{"formula": "non-defective Al–O bond near the interface of amorphous Al₂O₃ on the SnO(001) surface", "case": "0.4 Å into the amorphous Al2O3 from interface 1, total charge 0, reaction: Al-O + HF → Al-F + H-O", "xc": "r2SCAN+rVV10", "remark": "one path at one site in one model; the bonds that change differ from those named; an end point may not be fully relaxed; may include a change elsewhere in the stack; more than one step, with one saddle converged; HSE06 and r2SCAN have different tops; not checked against measurements", "saddle-point energy relative to the neutral site and HF at infinite separation [eV]": 0.43}
{"formula": "pristine Ga-O bond near the interface of non-crystalline SiO₂ on β-Ga₂O₃(2̄01)", "case": "0.0 Å into the β-Ga2O3 from interface 1, total charge 0, reaction: Ga-O + HF → Ga-F + H-O", "xc": "r2SCAN meta-GGA", "remark": "one path at one site in one model; a route with other bond changes is lower; may include a change elsewhere in the stack; not checked against measurements", "saddle-point energy relative to the neutral site and HF at infinite separation [eV]": 1.14}